Computed values

formula & space group & case & method & remark & result \\
\hline
nitrogen incorporated in place of oxygen in an amorphous In-Zn-O network (In-to-Zn ratio of 2 to 1) & - & fourfold O site in the pristine host with Zn at 1.98 Å and In at 2.12, 2.12 and 2.59 Å, E_F = E_C, ½N₂ and ½O₂ as references & DD-PBE0 & a learned potential made the glass; not checked against measurements, and a related check on crystals missed; a single hole may be bound too weakly; one site in one model & formation energy (charge 0) 4.87 eV \\
CF₃COOH adsorbed on the bare (111) facet of Rh & - & non-dissociative adsorption, θ = 1.01 nm⁻² & r²SCAN+rVV10 & this method missed its lab check & adsorption energy (negative if bound) -1.11 eV \\
Si2N2O & Cmc21 & F on O's site, charge -1, atom: N with 3 Si at 1.70 to 1.94 Å, 2.6 Å from the defect & r²SCAN ΔSCF & such values missed their lab check & core-level N 1s binding-energy shift (relative to the perfect crystal) -1.39 eV; initial-state part of the N 1s shift (relative to the perfect crystal) -1.08 eV; final-state (screening) part of the N 1s shift (relative to the perfect crystal) -0.31 eV \\
amorphous In-Ga oxide (In:Ga = 2:1) & - & In atom (neighbours O at 2.06, 2.08, 2.11, 2.15 and 2.44 Å; nearest metal In at 3.26 Å; 5.48 Å from the defect) at an O vacancy holding one H (charge 0; as H on metal; the missing O was bonded to 2 In and 1 Ga; nearest metals Ga at 1.9 Å, In at 2.2 Å, In at 2.3 Å, In at 3.4 Å and In at 3.5 Å) & HSE06 on r²SCAN geometries & not checked against measurements; a learned potential made the glass; this method's Ga and In couplings were 30 to 70% too small in two measured radicals; the isotropic part lacks core polarization; this form is never the stable one in HSE06 & isotropic ¹¹⁵In hyperfine coupling 69.1 MHz; principal ¹¹⁵In hyperfine value (smallest in size) 67.5 MHz; principal ¹¹⁵In hyperfine value (middle in size) 68.0 MHz; principal ¹¹⁵In hyperfine value (largest in size) 71.8 MHz \\